Simulation summary

formula	symmetry	case	theory	remark	result
MgZnO2 in space group Pmc2₁ with 3.12% W substitution on the Mg sublattice, 6.6×10²⁰ cm⁻³	-	ordered alloy host, neutral dopants in a periodic supercell, lattice fixed at undoped r2SCAN values, C_s site, without spin-orbit coupling	TASK on r2SCAN geometries	the same calculation in HSE06 missed its lab check; another form is close in energy, and other methods may prefer it	Fermi level position above the VBM 4.371 eV; doping-induced increase in optical bandgap 0.592 eV; electron optical effective mass 0.504 mₑ; plasma energy E_p without background dielectric screening 1.35 eV
trigonal ditungsten carbide	P-31m	point defect Bi_C, most favorable crystallographically distinct site, rich conditions limited only by the pure elements or spontaneous vacancies, no other intermetallics or compounds included	PBEsol on r2SCAN geometries	not checked against measurements	defect formation energy of dissolved Bi, W-rich chemical potentials, bulk Bi reference 9.06 eV; defect formation energy of dissolved Bi, C-rich chemical potentials, bulk Bi reference 9.27 eV
gas-phase reaction between Ta(CH3O)5 and OH yielding Ta(CH3O)4(HCHO) and H2O by abstraction	-	-	ωB97M-V//ωB97X-D3(BJ)	this method missed its lab check on transition metals' reaction enthalpies	ΔH_rxn at 298 K -98.9 kJ mol⁻¹; Δ_rG(100 °C, 1 bar) -103.7 kJ mol⁻¹; Δ_rG(200 °C, 1 bar) -105.1 kJ mol⁻¹; Δ_rG(300 °C, 1 bar) -106.6 kJ mol⁻¹; Δ_rG(400 °C, 1 bar) -108.1 kJ mol⁻¹
Al2SiO5 with an amorphous structure	-	reaction Si-O + HCl → Si-Cl + H-O of one molecule with one Si-O bond, single site picked for low TS energy, d(Si–O) = 1.6 Å, attacked Si coordination 4 O, leaving O coordination 1 Si + 1 Al, ∠Si–O–Al = 115°	PBE0-D3(BJ) on r2SCAN+rVV10 geometries	a learned potential made the glass	calculated Γ-point band gap of the cell before the molecule is introduced 6.62 eV
4H-silicon carbide	-	point defect Nb_Si, 4H, site Si_k, q = -1, 2S = 2, n_def = 1 × 10²⁰ cm⁻³, no phonon-carrier scattering	PBEsol (partly with r2SCAN force constants) + T-matrix and Boltzmann transport	the same calculation in r2SCAN missed its lab check on dopants that give free carriers; the defect's scattering is probably a little low; leaves out scattering by the defect's spin or reorientation; rough, as its electronic state depends on the k-points; sensitive to a small gap between the defect's levels	mean inverse phonon lifetime at 2 THz from defect-induced force-constant changes alone 0.30 ns⁻¹; mean inverse phonon lifetime at 3 THz from defect-induced force-constant changes alone 1.6 ns⁻¹; mean inverse phonon lifetime at 4 THz from defect-induced force-constant changes alone 6.4 ns⁻¹; mean inverse phonon lifetime at 6 THz from defect-induced force-constant changes alone 130 ns⁻¹; mean inverse phonon lifetime at 8 THz from defect-induced force-constant changes alone 120 ns⁻¹; mean inverse phonon lifetime at 12 THz from defect-induced force-constant changes alone 79 ns⁻¹
ZnO	-	K substituting for Zn, charge 0, spin 1/2, about Cs symmetry, nucleus: Zn with 4 O at 1.93 to 2.04 Å, 2.04 Å from the atom with the most spin, mean of 2 alike	HSE06	-	⁶⁷Zn quadrupolar coupling constant C_Q 26.2 MHz; asymmetry parameter of the electric-field-gradient (EFG) tensor 0.15; spin density integrated over the atom's Voronoi cell 0.001 electrons; atomic s spin population ρ_s (PAW sphere) -0.004 electrons; PAW-sphere p spin population of the atom -0.007 electrons; d-orbital spin population in the atom's PAW sphere 0.011 electrons
aqueous conversion of [Ti(C2H3O2)2(OH)3]⁻ (distorted octahedral, singlet, ligand bound by 3 carboxyl O) to [TiO(C2H3O2)2(OH)(H2O)2]⁻ (octahedral, singlet, ligand bound by 2 carboxyl O)	-	balanced by liquid water; ligand, in any protonation state: acetate	PBE0-D3(BJ)/SMD//B3LYP-D4 with no outer waters	not checked against measurements	standard Gibbs free energy change at 25 °C 15.2 kJ mol⁻¹
In2O3(111) (bixbyite, clean surface)	-	O atom (bonded to H and C) of intact adsorbed HCOOH, at a coverage of 0.56/nm²	r2SCAN ΔSCF on r2SCAN+rVV10 geometries	not checked against measurements; at best metastable, as a reacted form is lower; a bond of the surface opens	O 1s core-level shift with respect to the O atom bound to H and C in gaseous HCOOH -3.57 eV; ΔE_IS(O 1s) relative to O bonded to H and C in gaseous HCOOH -1.84 eV; final-state term of the O 1s core-level binding energy shift relative to the free HCOOH molecule, O bonded to H and C -1.73 eV
(101) surface of α-cristobalite SiO2 with 4.9 Q³ silanols/nm²	-	band of the Si-O stretch of O bonded to Mo and Si (mixed with the Mo-O stretch of O bonded to Mo and Si; one mode per cell) at the reacting site after the step O-MoCl3(OH)* + H2O → O-MoCl2(OH)2* + HCl (earlier: MoCl5 binds at O-H and loses Cl as HCl, then H2O replaces the grafted group's Cl with OH, releasing HCl), 1.6 nm² per periodic cell	PBEsol	the product may have lower forms	d_avg of the bonds involved in the stretching mode 1.663 Å
gaseous SnCl2(OEt)	-	name: dichloro(ethoxo)tin	binary-encounter-Bethe (BEB) theory on Hartree-Fock orbitals with an ωB97M-V threshold	this method missed its lab check	peak total electron-impact ionisation cross-section 15.9 Å²
Mg diffusion along the Cu(111)/O-terminated α-quartz SiO2(0001) coincidence interface	-	4:1 heterointerface supercell, azimuthal angle 0°, misfit strain of 2.8% and 2.8% accommodated in SiO2	r²SCAN	this method missed its lab check; an idealized interface; the defect probably lies lower away from the interface	activation enthalpy of diffusion in the [-101] direction, including any defect formation enthalpy 1.67 eV
Rh on Ta's site in amorphous Ta50N32O18	-	mean over sites	PBEsol on r2SCAN geometries	not checked against measurements; a learned potential made the glass; only 2 sites gave a value; sites were chosen for an easy hop of the host's atom	binding energy to a neighboring Ta vacancy (positive = attractive) -0.63 eV